Crystal  System  Theory  Remark  C_Q (e²qQ/h) of ¹⁷O [MHz]  Electric field gradient asymmetry parameter
amorphous InGaZnO4 of low density (5.53 g/cm³)  O atom (bonded to 3 Ga and 1 Zn at 1.92 to 2.14 Å), defect-free, quenched sample 7  r²SCAN  such values missed their lab check; a learned potential made the glass  4.28  0.62